DFT results

## Sb2AsS2 in C2/m
r²SCAN+D4 results
bulk modulus: 32 GPa

## Ir8YSr3 in R3m
r2SCAN results
bulk modulus: 171 GPa

## SnAg2Ba2 in C2/c
r²SCAN+rVV10 results
bulk modulus: 40 GPa

## Zn4Pd3 in Immm
r2SCAN results
bulk modulus: 150 GPa

## Hg3MgTe4 in P-43m
r²SCAN+rVV10 results
bulk modulus: 42 GPa

## Hf4KSe8 in R-3m
r2SCAN results
bulk modulus: 22 GPa

## SnPdSe2 in R-3m
r²SCAN+rVV10 results
bulk modulus: 85 GPa

## Au7Pd in Fm-3m
r2SCAN results
bulk modulus: 158 GPa

## W3Ca2O8 in Cm
r²SCAN+rVV10 results
bulk modulus: 153 GPa

## Chevrel Mo6LiSe8
r2SCAN results
bulk modulus: 41 GPa

## Ga4GeSb2Se in I-4
r2SCAN results
bulk modulus: 56 GPa

## CsTeSe3 in P2_1/c
r²SCAN+rVV10 results
bulk modulus: 19 GPa

## CrScTeO6 in P-31c
r²SCAN+U results
bulk modulus: 179 GPa

## TaHfC in Pnma
r2SCAN results
bulk modulus: 213 GPa

## Be2Hf in P6/mmm
PBEsol results
bulk modulus: 132 GPa

## Ti2C in Fd-3m
PBEsol results
bulk modulus: 150 GPa

## MoSn3O6 in C2/c
r²SCAN+rVV10 results
bulk modulus: 32 GPa

## HfTiC2 in R-3m
r²SCAN+rVV10 results
bulk modulus: 254 GPa

## SnZr3O in Cmcm
r2SCAN results
bulk modulus: 145 GPa

## DyZrSn in I4/mmm
r2SCAN results
bulk modulus: 78 GPa

## ferroelectric Al2BaO4
r2SCAN results
bulk modulus: 92 GPa

## TiCuO3 in P-1
r²SCAN+U results
bulk modulus: 143 GPa

## V2Ga4O9 in C2/c
r²SCAN+U results
bulk modulus: 229 GPa

## In2ZnCu2S5 in Cm
r²SCAN+rVV10 results
bulk modulus: 77 GPa